Crystal & Symmetry & System & Functional & Remark & Result \\
\hline
bare (10-10) face of AlN & - & Cl atom (bonded to Si, and to Al of the surface; one of 2 alike) of intact adsorbed SiH2Cl2, θ = 1.08 nm⁻² & HSE06 ΔSCF on r2SCAN+rVV10 geometries & its lab check passed, but had no case like this; at best metastable, as a reacted form is lower & core-level Cl 2p3/2 binding energy (from the vacuum level of the adsorbate-free surface, calibrated to one measured line) 206.47 eV \\
clean W(110) surface & - & reaction AlMe2(OiPr) → AlMe(OiPr)* + Me* (AlMe2(OiPr) = isopropoxodimethylaluminium) at a full inhibitor layer of butanethiol (bound by BuSH → C4H9* + S* + ½ H2; 2.7 per nm²), cell footprint 1.48 nm² & r2SCAN+rVV10 & not checked against measurements; from a constrained structure, not a true saddle; the inhibitors move aside, over an unknown barrier; the top may be a constrained point on the way into the layer & transition-state energy (relative to the separated reactants) -0.04 eV; shift of the transition-state energy by the inhibitor (inhibited less uninhibited surface, each at its best site) 2.94 eV \\
SiH2(NMe2)2 adsorbed on bare RuAl(110) & - & coverage 1.00 per nm², intact & vdW-DF2 & at best metastable, as a reacted form is lower in r2SCAN+rVV10 & shortest bond from adsorbate N to surface Ru 2.27 Å \\
gas-phase reaction SiCl4 → SiCl3 + Cl & - & - & PBE0-D3(BJ) & - & bond dissociation enthalpy at 298 K 443.7 kJ/mol; reaction entropy at 298 K and 1 bar 153 J/(mol K) \\
gas-phase dissociative ionization e⁻ + InCl(OiPr) → In(OiPr)⁺ + Cl + 2 e⁻ & - & - & PBE0-D3(BJ)//ωB97X-D3(BJ) & not checked against measurements & thermochemical threshold energy at 0 K 10.19 eV \\
adsorbed Al(C2H5)2Br on Al/Sc-terminated Al3Sc(111) & - & - & optB88-vdW//rev-vdW-DF2 & the same calculation in rev-vdW-DF2 missed its lab check; some starts fell apart, so it may be short-lived & adsorption energy (negative if bound) -1.80 eV; formation energy (against Al(s), HBr(g), CH4(g) and H2(g)) -0.30 eV \\
O at the Σ5 (210)[001] symmetric tilt grain boundary in fcc Ir & - & at interstitial sites, 1.21 atoms nm⁻² of solute & DFT-r2SCAN & - & shortest O-Ir distance 2.02 Å; Bader charge of the O solute -0.92 e; expansion normal to the boundary, relative to the clean one 0.05 Å \\
gaseous MoCl4(OEt) & - & name: tetrachloro(ethoxo)molybdenum & ωB97M-V without VV10//ωB97X-D3(BJ) & - & dipole moment 4.78 D \\
Ti(CH3)(NH3)Cl3* dissociation into Ti(CH3)Cl3* and NH3* on the N/Ti-terminated TiN(100) surface & - & - & harmonic transition-state theory on optB88-vdW//rev-vdW-DF2 & the same calculation in rev-vdW-DF2 missed its lab check on barriers; a lower minimum than the products' lies just after the saddle; only an estimate, as no saddle converged & log10 of the backward rate constant in s⁻¹ (300 °C, per site at unit coverages) 8.1 \\
elementary step SiHCH2CHCH2* → SiCH2CHCH2* + H* at the Co/Si-terminated (110) surface of CoSi2 & - & - & harmonic transition-state theory on r2SCAN+rVV10//rev-vdW-DF2 & the same calculation in rev-vdW-DF2 missed its lab check on barriers; the surface itself rearranges; the saddle has no imaginary mode on a rigid slab & log10 of the forward rate constant in s⁻¹ (200 °C) 8.0; log10 of the forward rate constant in s⁻¹ (300 °C) 9.3; log10 of the forward rate constant in s⁻¹ (400 °C) 10.2 \\
3C-SiC & F-43m, No. 216 & In_Si, -1 charge state, 1 × 10²⁰ defects per cm³, at 300 K within the relaxation time approximation, excluding scattering by free carriers & HSE06 (partly with r2SCAN force constants) + T-matrix and Boltzmann transport & the same calculation in r2SCAN missed its lab check on dopants that give free carriers; the defect's scattering is probably a little low; may not be converged in the phonon mesh; from a small supercell, whose images affect the defect strongly & phonon frequency (below which 50% of the heat is carried) 2.8 THz; phonon mean free path (below which 50% of the heat is carried) 500 nm \\
aqueous [ZrF6]²⁻ & - & octahedral, singlet & B3LYP-D4/C-PCM with no outer waters & - & zero-point energy 25.5 kJ/mol; harmonic wavenumber of the symmetric stretch of the bonds to Zr 545 cm-1; coordination number of Zr 6 \\
shorted Ga0.67Sc0.33N thin-film capacitor (wurtzite structure, (0001) orientation) with MoN(0001) electrodes terminated by molybdenum & - & 8 cation planes thick, ordered alloy with zigzag chains of the rarer cation, NiAs-type MoN strained to fit the film, single domain & r2SCAN+rVV10 & not checked against measurements; an interface reacted & out-of-plane polarization in the film's middle as a share of the bulk's 101 % \\
bare (0001)-oriented β-Si3N4 surface & - & surface Si atom (bonded to 4 N, and to Zn of the adsorbate; 1.8 Å below the adsorbate-free surface's top heavy atom) beside reacted ZnEt2 (split into C2H5Zn (on N and Si) and C2H5 (on Si)), θ = 0.67 nm⁻² & r2SCAN+rVV10 & the surface is metastable, as it has a lower form; other products may be lower & shortest bond length Si-N 1.70 Å; longest bond length Si-N 1.76 Å; bond length Si-Zn (to the adsorbate) 2.53 Å \\
reaction RhO(Cp)* → Rh(Cp)* + O* on Rh(211) & - & - & rev-vdW-DF2 & this method puts whole depositions too far uphill; a bond is so stretched that an adsorbate may be little more than its pieces & reaction energy (each species adsorbed separately) -0.02 eV \\
OH* on Si-terminated PtSi(011) (axis setting b < a < c) & - & 1.58 nm² of surface per periodic cell & rev-vdW-DF2 & not checked against measurements; the surface itself rearranges; at best metastable in rev-vdW-DF2; may be far too high, as forms that rebuild the surface were set aside & mean formation energy per adsorbate (12.7 per nm², against H2O(g) and H2(g)) -0.83 eV \\